First-principles data

Q: What does rev-vdW-DF2 give for the reaction Cu(CF3C(O)CC(CF3)O)(vtms)* → Cu(vtms)* + CF3C(O)CC(CF3)O* on Al/Cu-terminated θ-CuAl2(101) (vtms: vinyltrimethylsilane, SiC5H12) (remark: the saddle has no imaginary mode on a rigid slab)?
A: The Cu-O distance in the transition state (breaking bond) is 2.63 Å, the net Bader charge on the adsorbate in the transition state is -2.28 e and the zero-point correction to the forward barrier is 0.00 eV.